First-principles data

- T-phase (P42/nmc) ZrO₂ (110) film with 6 layers of metal ions and vacuum on both sides, indexed in a 3.6 × 3.6 × 5.2 Å basis, double-sided H₂O adsorption, 2 per side per 26 Å² cell: HSE06 on r²SCAN+rVV10 geometries (remark: not checked against measurements; sensitive to the arrangement of H) absolute electrostatic potential energy difference between the vacuum regions on either side of the slab 0.01 eV, ionization energy shift with respect to the bare film (referenced to the bulk band edge, average of both faces) -2.03 eV
- T-phase (P42/nmc) HfO₂ (110) film with 6 layers of metal ions and vacuum on both sides, indexed in a 3.6 × 3.6 × 5.2 Å basis, double-sided H₂O adsorption, 4 per side per 26 Å² cell: r²SCAN on r²SCAN+rVV10 geometries (remark: not checked against measurements; some molecules are loosely bound and turn easily; sensitive to the arrangement of H) absolute electrostatic potential energy difference between the vacuum regions on either side of the slab 0.01 eV